Computed values

Crystal; Symmetry; Case; Method; Calculated energy gap [eV]
(010)-oriented Y6GaTe5 surface; C2/m; 19.2 Å film; DFT-PBEsol; 0.00
CsK3Sc2In2O8; C2/m; -; DFT-HSE06; 4.17